Calculated properties

| compound | symmetry | theory | result |
|---|---|---|---|
| trigonal ordered W<sub>6</sub>PoSe<sub>5.5</sub>S<sub>5.5</sub> | P3, no. 143 | r²SCAN+D4 | modulus of elasticity in shear 35 GPa; elastic modulus 85 GPa |
| orthorhombic TlAgS | Pnma, no. 62 | HSE06 | calculated VBM–CBM gap 1.07 eV |
| orthorhombic BaScHfAsSe<sub>3</sub> | Pnma, no. 62 | r2SCAN | V/N 25.8 Å³ per atom |
| orthorhombic Cs<sub>2</sub>WO(O<sub>2</sub>)F<sub>4</sub> | Cmc2<sub>1</sub>, no. 36 | r²SCAN+rVV10 | net spin moment 0.00 μ_B/atom |